Q: What does PBEsol+D3(BJ) give for CdK2GeSeS3 (Cm, no. 8) (remark: doubtful: it includes the strain energy of another functional's geometry)?
A: The enthalpy of mixing ΔH_mix from the I-42m end members K2CdGeSe4 and K2CdGeS4 is 4.089 meV/atom.